Computed values

- orthorhombic Ge1 N2 Ti4 in Cmcm, +1.5% uniaxial strain along [100]: r²SCAN DOS near E_F (about ±0.4 eV) 0.466 states/eV per atom, E_strained − E_unstrained 1.991 meV/atom, uniaxial tensile stress (negative in compression) 3.462 GPa
- cubic PuTl3 intermetallic in Pm-3m, +3% biaxial strain in the (111) plane: HSE DOS near E_F (about ±0.4 eV) 0.638 states/eV per atom, highest spin moment of any atom 5.544 μ_B, E_strained − E_unstrained -91.62 meV/atom, mean in-plane stress σ_∥ (positive = tensile) 1.475 GPa
- W2Re2S3Te5 in P3m1: optB88-vdW DOS near E_F (about ±0.4 eV) 0.448 states/eV per atom, spin polarisation near the Fermi level 4.47 %, highest spin moment of any atom 0.227 μ_B
- trigonal TiWAl10 intermetallic in P312: GGA-PBEsol DOS near E_F (about ±0.4 eV) 0.500 states/eV per atom, spin polarisation near the Fermi level -4.47 %, shear modulus (VRH average) 70.06 GPa, VRH-averaged elastic modulus E 174.5 GPa, C11 191.7 GPa, C12 81.80 GPa
- monoclinic titanium aluminum gallium nitride Ti6AlGa2N3 in C2/m, C2/m order with 33% unlike pairs: r²SCAN DOS near E_F (about ±0.4 eV) 0.442 states/eV per atom, energy relative to the C2/m ordering with 67% unlike pairs -1.522 meV/atom
- BaIrAlO6 in P312: N12 DOS near E_F (about ±0.4 eV) 0.650 states/eV per atom
- Pt6Pd5Si in Cmmm, on the lattice of Pt6Ni5Si: EV93 DOS near E_F (about ±0.4 eV) 0.951 states/eV per atom
- Ta3WTi2C6 in P-3m1, +1% uniaxial strain along [11-20]: GGA-PBEsol DOS near E_F (about ±0.4 eV) 0.327 states/eV per atom, E_strained − E_unstrained 1.653 meV/atom, uniaxial tensile stress (negative in compression) 4.853 GPa
- orthorhombic titanium iridium silicide TiIrSi in Pnma, +1% uniaxial strain along [001], other dimensions held: MGGAC DOS near E_F (about ±0.4 eV) 0.605 states/eV per atom
- monoclinic Hf2 Ni2 Pd2 Sb4 Ti1 in Pm, at 8 GPa: BLYP DOS near E_F (about ±0.4 eV) 0.391 states/eV per atom
- tetragonal Cr1 O2 S3 Sb2 in I4/mmm, no spin: GGA-PBEsol DOS near E_F (about ±0.4 eV) 0.822 states/eV per atom, E − E(FM start) 735.1 meV per Cr atom
- hexagonal scandium cobalt carbide ScCo2C in P6222: rMS-RPBEl DOS near E_F (about ±0.4 eV) 0.825 states/eV per atom